LDA predicts that HfWCu4 [F-43m] (on the lattice of HfWZn4) has a net magnetic moment μ of 0.0 Bohr magnetons per atom.

r2SCAN+rVV10 gives γ′-trinickel aluminide a net magnetic moment μ of 0.2 Bohr magnetons per atom. When Ni3Al (Pm-3m) is measured, the saturation moment per atom is 0.0575 μB (L12).

r2SCAN predicts that Al2Zn2Gd [No. 139] has a net magnetic moment μ of 1.4 Bohr magnetons per atom.

r2SCAN gives MnIr2 [Cmmm] a net magnetic moment μ of 0.9 Bohr magnetons per atom.

LDA (VWN) gives CrNbC2 [No. 123] a net magnetic moment μ of 0.4 Bohr magnetons per atom.

r2SCAN+rVV10 gives diiron trioxide (Fe2O3) [No. 167] a net magnetic moment μ of 2.0 Bohr magnetons per atom. In experiments on it, the saturation moment per atom is 0.002 μB (α (hematite), in a saturating field, along perpendicular to [111], weak ferromagnetic moment of canted antiferromagnet).

AM05 gives Ni2V2CaBaSb4 [No. 21] a net magnetic moment μ of 0.2 Bohr magnetons per atom.

MS2 gives TiAl [Fd-3m] a net magnetic moment μ of 0.7 Bohr magnetons per atom.